hydroxylated monoclinic HfO₂(001) surface (7.6 bridging OH/nm²), surface O atom (bonded to H and 2 Hf, and to Hf of the adsorbate; donating an H bond to O; 0.5 Å below the adsorbate-free surface's top heavy atom) beside intact adsorbed HfCl4, θ = 0.95 nm⁻² | r²SCAN+rVV10 (remark: partly dissociated, with a bond stretched by over 18%) | oxygen–hydrogen bond length 0.98 Å | min. O-Hf bond distance 2.21 Å | longest O–Hf bond length 2.30 Å | O–Hf(ads) bond length 2.47 Å | donated H-bond length (H···O) 1.96 Å